DFT results

Compound, Symmetry, Case, Method, Result
rutile HfO₂, P4₂/mnm, hafnium self-interstitial (Hfᵢ), r2SCAN with HSE06 band edges, unpaired electrons (charge +4) 0.00; unpaired electrons (charge +3) 1; unpaired electrons (charge +2) 0.00; unpaired electrons (charge +1) 1; unpaired electrons (charge 0) 0.00; unpaired electrons (charge -1) 1
LaY₃O₆, C2, lanthanum self-interstitial (Laᵢ), r2SCAN with HSE06 band edges, unpaired electrons (charge +3) 0.00; unpaired electrons (charge +2) 1; unpaired electrons (charge +1) 2; unpaired electrons (charge -1) 4